Q: What does HSE06 give for substitutional phosphorus on the oxygen site (next to 1 W) in monoclinic magnesium wolframate (1 of 16 replaced) (remark: doubtful)?
A: The largest spin moment on one atom is 0.407 μB.